BiCu (P63/mmc): theory against experiment

Band gap. Calculations give 0.00 eV with rVV10, 0.00 eV with LDA, 0.00 eV with PW91, 0.00 eV with r2SCAN, 0.00 eV with PBE+D3(BJ), 0.00 eV with PBEsol, 0.00 eV with PBE, 0.00 eV with PBE+D3 and 0.00 eV with WC. Measurements give 0 eV (NiAs type, a metal, no gap).